Formula	Space group	Method	Result	expt.
MgNiO2	#123	r2SCAN+U	modulus of rigidity 124 GPa; Young's modulus 305 GPa; Poisson ratio 0.23; mass density 5.20 g/cm3; modulus of hydrostatic compression 189 GPa; universal anisotropy factor A_U 0.00	-
CaRhSi2	#63	r²SCAN	mean Ca Bader volume 13.2 Å^3; mean Rh Bader volume 22.6 Å^3; mean Si Bader volume 18.4 Å^3	-
Cu2PtSi	#71	r²SCAN	Im ε_inter at ħω = 0.5 eV 39; Im ε_inter at ħω = 0.75 eV 21; Im ε_inter at ħω = 1 eV 14; Im ε_inter at ħω = 1.25 eV 14; Im ε_inter at ħω = 1.5 eV 16; Im ε_inter at ħω = 2 eV 18	-
CaRu2As2	I4/mmm	r²SCAN	σ_abs/V for a small spherical nanoparticle in water at λ = 400–700 nm 16 μm²/μm³; σ_abs/V for a small spherical nanoparticle in water at λ = 700–1350 nm 6.6 μm²/μm³	-
Ba5Nb2O9(O2)	C2/c	r²SCAN	electron effective mass m_n* (density of states) 3.1 m₀; effective conduction band density of states (300 K) 1.3e+20 cm⁻³; energy separation to the next conduction band 0.00 eV; effective hole mass 4.2 m₀; effective hole mass for density of states calculations 5.1 m₀; hole effective density of states (Nv) at 300 K 2.9e+20 cm⁻³	-
Rh3As2	P-4m2	r²SCAN	Im ε_inter at ħω = 0.5 eV 52; Im ε_inter at ħω = 0.75 eV 36; Im ε_inter at ħω = 1 eV 19; Im ε_inter at ħω = 1.25 eV 18; Im ε_inter at ħω = 1.5 eV 20; Im ε_inter at ħω = 2 eV 25	-
Mn3Cr2O8	#12	r2SCAN+U	valence-band separation E_v1 − E_v2 within the VBM spin channel 0.06 eV	-
barium cuprate	#63	r²SCAN	44 component of the elastic stiffness tensor in Voigt notation 50.8 GPa; 55 component of the elastic stiffness tensor in Voigt notation 34.5 GPa; 66 component of the elastic stiffness tensor in Voigt notation 19.0 GPa	-
NiRe2O8·4H2O	P-1	r2SCAN+U+rVV10	modulus of rigidity 12.7 GPa; Young's modulus 32.1 GPa; Poisson ratio 0.27; mass density 4.22 g/cm3; modulus of hydrostatic compression 19.6 GPa; universal anisotropy factor A_U 2.0	Ni(ReO4)2(H2O)4 (phase not stated): density 3.95 g/cm³
FeSbTe	P21/c	r²SCAN	5s orbital population per Te atom (occupied states) 1.8; Te 5s-band center vs. VBM (occupied states) -11.57 eV; 5p orbital population per Te atom (occupied states) 4.2; Te 5p-band center vs. VBM (occupied states) -3.42 eV	-
bismuth sesquioxide	#164	r²SCAN	basal-plane hole effective mass 1.0 m₀; effective hole mass along the crystallographic c axis 1.1 m₀	-
calcium iridate	#182	r²SCAN	ρ × λ (worst axis) 160 ×10⁻¹⁶ Ω m²; current spin polarization -22 %	-
RaSeO3	#11	r²SCAN	hole effective mass along a direction 7° from [10−1] 1.6 m₀; m_h at 22° to the (100) plane normal 2.0 m₀; hole eff. mass (b direction) 5.2 m₀	-
Sc3S4	#12	r²SCAN	bare Drude plasma energy 3.21 eV; minimum unscreened plasma energy over polarizations 2.74 eV; lowest plasmon frequency 1.46 eV; photon-energy span of the clear window above the plasmon 1.26 eV; solar absorptance of an opaque sample 69 %; luminous transmittance of a 10 nm thick film 88 %	-
K(O2)4	#1	r2SCAN+rVV10	average Bader charge of K 0.91 e; average Bader charge of O -0.11 e	-
ordered Ba1.5Sr1.5Pd2	#38	r²SCAN	average Bader charge of Ba 1.05 e; average Bader charge of Sr 0.92 e; average Bader charge of Pd -1.48 e	-